DFT results

C4H8Cl2CoO2 (C2/c) (temperature: 300 K) was studied in r2SCAN+rVV10, where its phonon frequency below which 90% of the heat is carried equals 175 cm⁻¹.
Within r2SCAN meta-GGA, NaLa2(CO3)3F (P-6m2) (at 300 K) is found to have a phonon frequency below which 50% of the heat is carried of 68 cm⁻¹.